Within r²SCAN, SrLa<sub>2</sub>ZrO<sub>6</sub> (space group R-3) (remark: doubtful) is found to have a mean electron effective mass of 0.60 electron masses. K<sub>2</sub>MnGeF<sub>6</sub> (space group R-3) (spins 120° spiral) was studied in LDA, where its largest spin moment on one atom equals 4.081 μB and its energy relative to the parallel start equals -5.641 meV per Mn atom. Within PET-OMat-S (machine-learned potential), Hg6S4SeTe (space group Cm) is found to have a bulk modulus of 43 GPa. Within r²SCAN, zeta′-Au<sub>5</sub>Sn (+1.5% shear strain between [0001] and [1-100]) is found to have a mean distance to the nearest neighbour of 2.924 Å, a shortest distance from Sn to its first shell of neighbours of 2.954 Å and a longest distance from Sn to its first shell of neighbours of 2.991 Å. RbTaP<sub>2</sub>O<sub>8</sub> (space group C2/m) (+1.5% uniaxial strain along [001]) was studied in HSE06+BSE, where its binding energy of the lowest direct exciton equals 1.333 eV, its energy of the lowest bright exciton equals 4.158 eV and its refractive index at 589 nm with excitons equals 1.797. AuSnSb (space group P4/nmm) was studied in revTPSS, where its calculated band gap equals 0.00 eV. Ga2B3N5 (space group Cm) (+0.75% biaxial strain in the (010) plane) was studied in GW (G0W0 from r²SCAN), where its calculated smallest direct gap equals 5.103 eV. Within r²SCAN, CrIr<sub>2</sub> (space group Cmcm) is found to have a calculated band gap of 0.00 eV. Cd<sub>5</sub>HgSTe<sub>5</sub> (space group Pmm2) was studied in WC, where its mean electron effective mass equals 0.03 electron masses. Within r²SCAN, Lu4Co2Sn5 (space group C2/m) is found to have a density of states within about 0.4 eV of the Fermi level of 0.541 states/eV per atom. MgLi<sub>2</sub>SiSe<sub>4</sub> (space group I-42m) was studied in PET-OMAD-S (machine-learned potential), where its volume equals 23.0 Å³ per atom. YCoOsGe<sub>2</sub> (space group I-4m2) was studied in r²SCAN, where its formation energy equals -0.52 eV per atom.